Computed values

Ti2NbN3(10-10) surface in P-3m1, trigonal, 10.4 Å film | DFT-PBEsol | average nearest-neighbor distance 2.022 Å | separation of the film's two opposite outermost atomic planes 9.356 Å | shortest nearest-neighbor distance 1.893 Å